[r²SCAN] Al₂Cu(100) slab in No. 140, C16 structure, 18.0 Å slab, relaxed in the 1×1 cell, a cut that shares one atomic plane's atoms between the two sides, with Al outermost on both sides, on one of the slab's two faces, for the Al atom 0.90 Å below the outermost atom: outward displacement from the bulk site = -0.14 Å, lateral displacement from the bulk site = 0.03 Å, Bader charge = 0.47 e, shortest Al-Cu distance = 2.489 Å
[r²SCAN] BeTe(100) slab in No. 216, 19.8 Å slab, relaxed in the 1×1 cell, cut between atomic planes 1.42 Å apart, with Be outermost on one side and Te on the other, on the side cut with Te outermost, for the Be atom 1.37 Å below the outermost atom (remark: the clean faces are a reconstruction, which may need heat to form; may depend on the slab's thickness): outward displacement from the bulk site = 0.02 Å, lateral displacement from the bulk site = 0.00 Å, Bader charge = 1.52 e, shortest Be-Te distance = 2.424 Å
[r²SCAN] Ni2Al3 in P-3m1, (01-12) surface, D513 structure, 15.9 Å slab, relaxed in the 1×1 cell, cut between atomic planes 1.83 Å apart, with Ni and Al outermost on both sides, for the outermost Al atom (remark: the indices depend on the axes' setting, which may be turned 180° about c from the usual one): outward displacement from the bulk site = 0.17 Å, lateral displacement from the bulk site = 0.06 Å, Bader charge = 1.54 e, shortest Al-Ni distance = 2.4 Å
[r²SCAN] O₂Si(01-12) slab in No. 152, α-quartz structure, 16.0 Å slab, relaxed in the 1×1 cell, cut between atomic planes 0.23 Å apart, with O outermost on one side and Si on the other, on the side cut with Si outermost, for the Si atom 0.68 Å below the outermost atom (remark: a lower magnetic state may have been missed; may depend on the slab's thickness; the slab may have begun to change phase, so it may depend on the thickness; the clean faces are a reconstruction, which may need heat to form; the indices depend on the axes' setting, which may be turned 180° about c from the usual one): outward displacement from the bulk site = 0.41 Å, lateral displacement from the bulk site = 1.32 Å, Bader charge = 3.21 e, shortest Si-O distance = 1.64 Å
[GGA-PBEsol] Ni in No. 225, open ledge with line direction [11-2] on the (111)-oriented surface, unreconstructed, one layer high, from the vicinal (132) surface with terraces 4.9 Å wide, for the Ni atom with 11 neighbours within 2.94 Å: outward displacement from the bulk site (normal to the vicinal surface) = 0.03 Å, mean change in its bond lengths from the bulk = -0.3 %, centre of its occupied d states (relative to the Fermi level) = -2.04 eV, atomic magnetic moment = 0.65 μB
[r²SCAN] O₃SrTi(111) slab in No. 221, cubic perovskite structure, 15.8 Å slab, relaxed in the 1×1 cell, a cut that shares one atomic plane's atoms between the two sides, with O outermost on one side and Sr and O on the other, on the side cut with Sr and O outermost, for the Sr atom 0.24 Å below the outermost atom (remark: in r2SCAN the structure is unstable, or nearly so, even before it's strained; may depend on the slab's thickness): outward displacement from the bulk site = -0.01 Å, lateral displacement from the bulk site = 0.39 Å, Bader charge = 1.63 e, shortest Sr-O distance = 2.302 Å
[r²SCAN] CuAu in P4/mmm, (100) surface, L10 structure, 16.1 Å slab, relaxed in the 1×1 cell, cut between atomic planes 2.01 Å apart, with Cu and Au outermost on both sides, for the Au atom 2.02 Å below the outermost atom: outward displacement from the bulk site = -0.02 Å, lateral displacement from the bulk site = 0.00 Å, Bader charge = -0.32 e, shortest Au-Cu distance = 2.633 Å